{"formula": "Ti3S5Se", "sg": "P3m1", "xc": "DFT (PBEsol)", "DOS within ~0.2 eV of EF [states/eV per atom]": 0.566}
{"formula": "RuSc₂Zn₂", "sg": "I4/mmm, #139", "xc": "r2SCAN+D3(BJ)", "remark": "doubtful", "DOS within ~0.2 eV of EF [states/eV per atom]": 0.279}
{"formula": "Al₂BaC₂", "sg": "P3̄m1, #164", "xc": "DFT (PBEsol)", "remark": "without LO-TO splitting", "maximum zone-center phonon frequency (no LO-TO splitting) [cm^-1]": 541}
{"formula": "SrPtGaSn2", "sg": "Fmm2", "xc": "HSE12s", "DOS within ~0.4 eV of EF [states/eV per atom]": 0.296}